Crystal	Symmetry	Method	Result
HfZrCTe	R3m	DFT (r2SCAN)	interband ε2 (3 eV) 12; interband ε2 (5 eV) 11
Fe4Pt5	I4/mmm	DFT (r2SCAN)	interband ε2 (0.5 eV) 65; interband ε2 (0.75 eV) 37; interband ε2 (1 eV) 28; interband ε2 (1.25 eV) 33; interband ε2 (1.5 eV) 40; interband ε2 (2 eV) 32
V7Ru	Im-3m	DFT (r2SCAN)	interband ε2 (3 eV) 27; interband ε2 (5 eV) 10
Ag7In4Ga	C2/m	DFT (r2SCAN)	interband ε2 (3 eV) 8.9; interband ε2 (5 eV) 2.7
Rh3B	Cmcm	DFT (r2SCAN)	interband ε2 (0.5 eV) 153; interband ε2 (0.75 eV) 86; interband ε2 (1 eV) 62; interband ε2 (1.25 eV) 43; interband ε2 (1.5 eV) 31; interband ε2 (2 eV) 26
Sr2MgSn2	C2/m	DFT (r2SCAN)	interband ε2 (0.5 eV) 8.5; interband ε2 (0.75 eV) 8.8; interband ε2 (1 eV) 8.9; interband ε2 (1.25 eV) 13; interband ε2 (1.5 eV) 17; interband ε2 (2 eV) 20
Ba2CaPd3Bi4	P-4m2	r2SCAN+rVV10	interband ε2 (0.5 eV) 52; interband ε2 (0.75 eV) 30; interband ε2 (1 eV) 26; interband ε2 (1.25 eV) 12; interband ε2 (1.5 eV) 7.1; interband ε2 (2 eV) 8.5
Cu4Au3Al	P4/mmm	DFT (r2SCAN)	interband ε2 (0.5 eV) 117; interband ε2 (0.75 eV) 60; interband ε2 (1 eV) 47; interband ε2 (1.25 eV) 32; interband ε2 (1.5 eV) 16; interband ε2 (2 eV) 9.9
MgFe2	P63/mmc	DFT (r2SCAN)	interband ε2 (3 eV) 11; interband ε2 (5 eV) 5.2
HfPt5Zn2	I4/mmm	DFT (r2SCAN)	interband ε2 (3 eV) 26; interband ε2 (5 eV) 8.6
MoIr	P4/mmm	DFT (r2SCAN)	interband ε2 (0.5 eV) 21; interband ε2 (0.75 eV) 31; interband ε2 (1 eV) 42; interband ε2 (1.25 eV) 45; interband ε2 (1.5 eV) 39; interband ε2 (2 eV) 35
La2NTe	P4/nmm	r2SCAN+rVV10	interband ε2 (3 eV) 3.1; interband ε2 (5 eV) 12
Mg10Ag3Ga3	P-62m	DFT (r2SCAN)	interband ε2 (3 eV) 6.8; interband ε2 (5 eV) 1.7
Sc3Cu2Ga7	R-3m	DFT (r2SCAN)	interband ε2 (0.5 eV) 42; interband ε2 (0.75 eV) 26; interband ε2 (1 eV) 25; interband ε2 (1.25 eV) 30; interband ε2 (1.5 eV) 30; interband ε2 (2 eV) 33
ordered Ba0.5Ca2.5Zn2	P4/mmm	DFT (r2SCAN)	interband ε2 (0.5 eV) 72; interband ε2 (0.75 eV) 30; interband ε2 (1 eV) 18; interband ε2 (1.25 eV) 13; interband ε2 (1.5 eV) 11; interband ε2 (2 eV) 8.9
Sr2AgAu	Pmc21	DFT (r2SCAN)	interband ε2 (3 eV) 5.1; interband ε2 (5 eV) 3.6
Zr4InC3	P63/mmc	DFT (r2SCAN)	interband ε2 (3 eV) 13; interband ε2 (5 eV) 9.3
Nb12Sn3Te	Pmmm	DFT (r2SCAN)	interband ε2 (3 eV) 22; interband ε2 (5 eV) 9.3
ZrBi	Cmcm	DFT (r2SCAN)	interband ε2 (0.5 eV) 35; interband ε2 (0.75 eV) 29; interband ε2 (1 eV) 24; interband ε2 (1.25 eV) 25; interband ε2 (1.5 eV) 28; interband ε2 (2 eV) 22
Y2MnInC	P4/mmm	DFT (r2SCAN)	interband ε2 (3 eV) 12; interband ε2 (5 eV) 4.9
Y4CTe2Se	P2/m	DFT (r2SCAN)	interband ε2 (3 eV) 5.7; interband ε2 (5 eV) 9.3
VNiGa2	P4/mmm	DFT (r2SCAN)	interband ε2 (0.5 eV) 21; interband ε2 (0.75 eV) 30; interband ε2 (1 eV) 39; interband ε2 (1.25 eV) 34; interband ε2 (1.5 eV) 31; interband ε2 (2 eV) 31
Hf2AuIn	P4/mmm	DFT (r2SCAN)	interband ε2 (3 eV) 12; interband ε2 (5 eV) 9.7
Ni4B3	Pnma	DFT (r2SCAN)	interband ε2 (3 eV) 12; interband ε2 (5 eV) 8.8